First-principles data

a-InGaZnO4 (cooling rate 270 K/ps), Zn atom (bonded to 4 O at 1.93 to 2.09 Å), quenched, defect-free, sample ID 8
functional: HSE06 on r2SCAN geometries
remark: such values missed their lab check; a learned potential made the glass
quadrupole coupling C_Q of ⁶⁷Zn: 26.6 MHz